DFT results

Within harmonic transition-state theory on r²SCAN+rVV10//rev-vdW-DF2, the reaction Ru(cymene)(chd)* → Ru(cyclo[CH2CHCHCHCHCH])(cymene)* + H* on Ru(0001) (chd: 1,3-cyclohexadiene, cymene: p-cymene) (remark: the same calculation in rev-vdW-DF2 missed its lab check on barriers) is found to have a log10 of the forward rate constant in s⁻¹ (200 °C) of 4.7, a log10 of the forward rate constant in s⁻¹ (300 °C) of 6.2, a log10 of the forward rate constant in s⁻¹ (400 °C) of 7.3, a log10 of the backward rate constant in s⁻¹ (300 °C, per site at unit coverages) of -20.2 and a log10 of the reaction probability per collision from the gas (300 °C) of 0.0. planar-constrained hexagonal h-AlN with 8.33% of the cations replaced by Lu (clamped to the wurtzite phase's (0001) plane at +1% biaxial strain, one quasi-random Al44Lu4N48 cell) was studied in r²SCAN+rVV10 (remark: not checked against measurements), where its energy relative to the wurtzite film equals 328.3 meV per formula unit. An Ag-for-Ga substitution in GaInO4Zn [P2/m] (Ga and Zn ordered in rows, charge +1, spin 1/2, about Cs symmetry, nucleus: In with 6 O at 2.13 to 2.23 Å, 4.86 Å from the atom with the most spin, mean of 2 alike) was studied in r²SCAN on HSE06 geometries, where its net spin on the atom (in its Voronoi cell) equals 0.000 electrons. One impact of a neutral 15 eV Ar atom on fluorinated monoclinic HfO2(-111), with 18.3 F per nm² (incident along the normal, aimed at a point 0.1 Å from the middle of the widest gap between the top atoms, on a line that passes 1.73 Å from F 1.0 Å above the top and 1.85 Å from F 0.3 Å above the top, slab at 0 K, depths below the host's highest atom, negative above it) was studied in r²SCAN molecular dynamics (remark: the total energy wasn't well conserved; one trajectory, not a mean), where its kinetic energy of the slab (at 1.3 fs) equals 0.00 eV, its kinetic energy of the slab (at 8.9 fs) equals 0.00 eV, its kinetic energy of the slab (at 16.6 fs) equals 0.01 eV, its kinetic energy of the slab (at 24.5 fs) equals 0.26 eV, its kinetic energy of the slab (at 33.5 fs) equals 1.45 eV and its kinetic energy of the slab (at 37.7 fs) equals 2.38 eV. Within PBE0-D3(BJ)/SMD//B3LYP-D4, the aqueous cleavage of the In-As bond of In(OH)2(H2O)-AsH2 (a cluster model of InAs) by HBr (3 further explicit waters, etchant at 1 mol/L, its parts already together, a path on which the metal first binds the new group) (remark: this method missed its lab check; includes the metal's uptake of water; the metal may hold too few waters) is found to have a Gibbs energy of the reactant complex relative to the separated reactants (25 °C) of -52.4 kJ/mol, a Gibbs energy of the first transition state relative to the separated reactants (In-Br forms, 25 °C) of -36.2 kJ/mol, a Gibbs energy of the first intermediate relative to the separated reactants (with the bond whole and a new group other than water on the metal, 25 °C) of -81.4 kJ/mol, a Gibbs energy of the second transition state relative to the separated reactants (3 H transfers, 25 °C) of 12.3 kJ/mol, a Gibbs energy of the second intermediate relative to the separated reactants (with the bond whole and a new group other than water on the metal, 25 °C) of -14.7 kJ/mol and a Gibbs energy of the third transition state relative to the separated reactants (In-As breaks, 25 °C) of -4.1 kJ/mol. Within transition-state theory on HSE06-D3(BJ)//r²SCAN+rVV10, the reaction O-H* + Ru(EtCp)(dmpd) → O-Ru(EtCp)* + Hdmpd (Ru(EtCp)(dmpd) = (2,4-dimethylpentadienyl)(ethylcyclopentadienyl)ruthenium) at a full inhibitor layer of (dimethylamino)trimethylsilane (bound by SiMe3(NMe2) + H* → SiC3H9* + C2H7N; 0.7 per nm²) on methyl-terminated amorphous SiO2 with residual OH (2.8 Si-CH3 and 1.4 OH per nm²), a model of SiOCH (1.45 nm² cell, gas at 10 Pa) (remark: not checked against measurements; from a constrained structure, not a true saddle; one patch of a glass that a learned potential made; the slab may have a lower form; the top may be a constrained point on the way into the layer; with estimated vibrations) is found to have a log10 of the net rate per site in s⁻¹, ignoring competing reactions (150 °C) of -15.3, a log10 of the net rate per site in s⁻¹, ignoring competing reactions (250 °C) of -12.2 and a log10 of the net rate per site in s⁻¹, ignoring competing reactions (350 °C) of -10.4. An O-for-As substitution in zinc-blende AlAs [F-43m] (in its lowest form at each charge) was studied in HSE06 hybrid DFT (remark: not checked against measurements), where its change in formation energy at a hydrostatic volume change of -1.5% (charge -1, Fermi level at the valence band top) equals -187 meV, its change in formation energy at a hydrostatic volume change of +1.5% (charge -1, Fermi level at the valence band top) equals 176 meV, its change in formation energy at -2% biaxial strain in the (001) plane in the most favourable orientation (charge -1, Fermi level at the valence band top) equals -592 meV, its change in formation energy at +2% biaxial strain in the (001) plane in the most favourable orientation (charge -1, Fermi level at the valence band top) equals 3 meV, its change in formation energy at -1% strain under uniaxial stress along [110] in the most favourable orientation (charge -1, Fermi level at the valence band top) equals -185 meV and its change in formation energy at +1% strain under uniaxial stress along [110] in the most favourable orientation (charge -1, Fermi level at the valence band top) equals -48 meV. Within r2SCAN meta-GGA, an O atom (neighbours Ga at 1.85 Å (which has 4 O), Ga at 1.85 Å (4 O), Zn at 2.02 Å (3 O); 3.46 Å from the defect) at an O vacancy (charge 0; the missing O was bonded to 1 Ga and 2 Zn; nearest metals Ga at 1.5 Å, Zn at 1.6 Å, Zn at 2.6 Å, Ga at 2.9 Å and Zn at 3.7 Å) in amorphous 1:3:6 indium-gallium-zinc oxide (remark: such values missed their lab check; a learned potential made the glass; includes a lasting rearrangement of the glass) is found to have a quadrupole coupling C_Q of ¹⁷O of 4.38 MHz and a field-gradient asymmetry η of 0.74. the reaction HI* + O* → OH* + I* on Si-terminated MnP-type RhSi(011) (axes b < a < c) was studied in RPBE//rev-vdW-DF2 (remark: not checked against measurements), where its reaction energy (each species adsorbed separately) equals -2.33 eV. NTi [Fm-3m] (in compression along [100], other stresses relaxed) was studied in r2SCAN meta-GGA, where its lowest phonon frequency (over a small supercell's wavevectors without the translations, negative if imaginary, at 12% compressive strain) equals -1.28 THz. Within BEEF-vdW on rev-vdW-DF2 geometries, an ordered monolayer of the sulfonic acid C10H5F17O3S (R-SO3H → RSO3* + ½ H2, R = 1H,1H,2H,2H-perfluorodecyl) on unmodified copper (111) (remark: not checked against measurements; a small difference, which magnifies errors) is found to have a reaction energy per added molecule (on going from 2.60 to 3.04 per nm², negative if favourable) of -1.9 eV and a reaction energy per added molecule (on going from 3.04 to 3.64 per nm², negative if favourable) of -1.9 eV. Within r²SCAN-D4//ωB97X-D3(BJ), the gas-phase dissociative ionization e⁻ + PhNMe2 → C8H10N⁺ (SMILES [CH2]N(C)c1ccccc1) + H + 2 e⁻ (parent molecule: N,N-dimethylaniline) is found to have a thermochemical threshold energy at 0 K of 9.41 eV. Within CCSD(T)//ωB97X-D3(BJ), the gas-phase dissociative electron attachment e⁻ + PtCl → Pt + Cl⁻ (remark: not checked against measurements; a ground state's spin is unsure) is found to have a thermochemical threshold energy at 0 K of -0.27 eV. Within RPBE-D3//r²SCAN+rVV10, trimethyl(pyrrolidino)silane adsorbed on hydroxylated anatase TiO2(001), with 4.7 terminal OH per nm² (coverage 0.78 per nm², reacted: SiC7H18N (with H from the surface, unbound)) (remark: not checked against measurements; the real surface's reconstruction is left out; other products may be lower) is found to have a reactive adsorption energy from the gas (negative if exothermic) of -1.53 eV. the aqueous cleavage of the Si-Br bond of Si(SiH3)3-Br (a cluster model of silicon after a halogen's etch) by NH3 (3 further explicit waters, etchant at 1 mol/L, associative path) was studied in PBE0-D3(BJ)/SMD//B3LYP-D4 (remark: this method missed its lab check), where its Gibbs energy barrier at 25 °C (largest rise from the reactants or any minimum reached first) equals 47.5 kJ/mol and its log10 of the Eyring rate per bond in s⁻¹ (25 °C, 1 mol/L of etchant) equals 4.5. Within r²SCAN+rVV10, HBr adsorbed on bare β-Si3N4(0001) (coverage 0.67 per nm², intact) (remark: the surface is metastable, as it has a lower form; at best metastable, as a reacted form is lower in r2SCAN+rVV10) is found to have a shortest bond from adsorbate Br to surface Si of 2.49 Å and a largest change in Br-H bond length on adsorption of 0.025 Å. wurtzite-type AlN with ytterbium substituted on 25% of the cation sites (stress-free, one quasi-random Al36Yb12N48 cell, single domain) was studied in r2SCAN meta-GGA (remark: the same calculation in r2SCAN+rVV10 missed its lab check), where its piezoelectric constant d33 equals 12.1 pm/V, its piezoelectric constant d31 equals -5.0 pm/V, its piezoelectric constant d15 equals -3.4 pm/V and its piezoelectric constant d33,f of a clamped film (along c) equals 7.50 pm/V. Within HSE06 on r²SCAN geometries, lithium interstitial at the I2 intrinsic stacking fault on the (0001) plane in AlN [P63mc] (charge +1) (remark: not checked against measurements) is found to have a segregation energy (on the lowest site in the fault, negative if bound, from the side of the polar fault on which the guest's energy is lower) of -0.232 eV. Within RPBE//rev-vdW-DF2, the elementary step CCCHCHCHCC* + * → CHCHCC* + CHCC* on Mo(110) is found to have an activation barrier from the adsorbed reactant of 1.23 eV. A P-for-Si substitution in sinoite (N2OSi2) (charge 0, spin 1/2, about C1 symmetry, nucleus: O with 2 Si at 1.61 Å, 3.82 Å from the atom with the most spin) was studied in r²SCAN on HSE06 geometries (remark: this charge is never the stable one), where its quadrupole coupling eQVzz/h of ¹⁷O equals -4.96 MHz and its net spin on the atom (in its Voronoi cell) equals 0.007 electrons. An O atom (bonded to 1 In, 1 Ga and 1 Zn at 1.88 to 2.06 Å) in amorphous 2:2:1 indium-gallium-zinc oxide (defect-free, quenched sample 4) was studied in r²SCAN with semicore states (remark: such values missed their lab check; a learned potential made the glass), where its quadrupole coupling C_Q of ¹⁷O equals 4.81 MHz. Within DFT-LDA, AbA-BcB-CaC-AbA stacked 4-layer WSe2 (sites lettered from the bottom, anions in capitals, doped by two symmetric gates, carriers at 300 K, atoms held fixed) (remark: not checked against measurements; rough if the carriers fill a light pocket) is found to have a Fermi level minus the valence band maximum with 3×10¹³ holes per cm² of -71 meV, a Fermi level minus the valence band maximum with 1×10¹³ holes per cm² of -14 meV, a Fermi level minus the valence band maximum with 0.3×10¹³ holes per cm² of 27 meV, a Fermi level minus the conduction band minimum with 0.3×10¹³ electrons per cm² of -63 meV, a Fermi level minus the conduction band minimum with 1×10¹³ electrons per cm² of -29 meV and a Fermi level minus the conduction band minimum with 3×10¹³ electrons per cm² of 8 meV. Within scalar-relativistic CCSD(T), a pair of neutral N and Ne atoms in vacuum (lowest electronic state found, relative to the separate atoms) (remark: not checked against measurements) is found to have an interaction energy (2.2 Å apart) of 0.269 eV, an interaction energy (2.4 Å apart) of 0.112 eV and an interaction energy (2.6 Å apart) of 0.043 eV. a lone palladium (Pd) atom on free-standing pristine monolayer 1H-MoS2, lattice stretched 4% in both in-plane directions was studied in HSE06+rVV10 on r²SCAN+rVV10 geometries (remark: not checked against measurements; assumes that the spin changes freely), where its barrier to pass through the sheet from where it lands equals 2.91 eV. the dissociation of an isolated SnOI molecule into SnO and I⁻ upon capture of a free electron was studied in PBE0-D3(BJ)//ωB97X-D3(BJ) (remark: not checked against measurements), where its thermochemical threshold energy at 0 K equals -1.96 eV. the gas-phase reaction Pt(PMe3)2 → Pt(PMe3) + PMe3 was studied in PBE0-D3(BJ) (remark: not checked against measurements), where its bond dissociation enthalpy at 298 K equals 221.4 kJ/mol and its reaction entropy at 298 K and 1 bar equals 164 J/(mol K). Al segregant at the N-terminated Cu(111)/TiN(111) coincidence interface (substituting on the most open Cu site, one solute atom per 0.66 nm², matched at 4:3 surface cells, rotated by 30°, TiN strained by -2.4% and -2.4%) was studied in r2SCAN meta-GGA (remark: not checked against measurements; an idealized interface, with no sites tried inside the TiN), where its segregation energy from a substitutional site in bulk Cu (negative if bound) equals -0.01 eV. Within ωB97M-V//r²SCAN+rVV10, the ligand transfer F* + SiCl4 → Cl* + SiFCl3, which hands Cl to a top Ca atom (originally bonded to 7 F) on CaF2 (111) surface (1.52 nm² cell) (remark: not checked against measurements) is found to have an adsorption energy before reaction (negative if bound) of -0.45 eV, a reaction energy (from the separated reactants to the separated products) of -0.72 eV, a reaction energy (from the separated reactants to the adsorbed products, before desorption) of -1.13 eV and a desorption energy of the gaseous product of 0.40 eV. Within r2SCAN meta-GGA, the asymmetric 48.9° grain boundary (1 -4 0)/(-10 -2 7) (Σ51) in fcc Al is found to have a radius of the largest interstitial hole, to the nearest nucleus of 2.22 Å. A surface Ni atom (bonded to 6 Al and 4 Ni, and to C of the adsorbate; 0.1 Å below the adsorbate-free surface's top heavy atom; one of 2 alike) beside intact adsorbed CH3 on bare NiAl(110) (coverage 1.08 per nm²) was studied in r²SCAN on r²SCAN+rVV10 geometries, where its Bader charge of Ni (ground state) equals -1.29 e and its Bader charge of Ni (with the core hole, counting its charge) equals -0.53 e. Within RPBE//rev-vdW-DF2, the reaction CpH* → (Cp)* + H* on Rh(111) is found to have an activation barrier from the adsorbed reactant of 0.36 eV and an energy of the transition state relative to the gas-phase reactant of -0.44 eV. Within TASK, a C dangling bond (backed by three Si, a C adatom over a second-layer C) with added H near the interface of SiO2 on the polar faces of 4H-SiC (0.4 Å into the amorphous SiO2 from interface 1, the Si face, (0001), of 4H-SiC against SiO2) (remark: one site in one model; a lower structure may be missing; the defect moves or rebonds away from this site; the same calculation in HSE06 missed its lab check) is found to have a transition level above valence band of 4H-SiC (+2/0) of 0.11 eV.